{"formula": "clean Ge(100)-p(2×2) with buckled dimers", "case": "surface Ge atom (bonded to 3 Ge, and to O of the adsorbate; 0.6 Å below the adsorbate-free surface's top heavy atom) beside intact adsorbed Si(OEt)4, surface coverage 0.78 nm⁻²", "xc": "HSE06 ΔSCF on r²SCAN+rVV10 geometries", "remark": "its lab check passed, but had no case like this; a 3p hole stands in for the 3d one", "Ge 3d5/2 BE (vs. E_vac of the adsorbate-free surface, one-point calibration to experiment) [eV]": 34.40, "Ge 3d5/2 CLS relative to the substrate component [eV]": 0.58}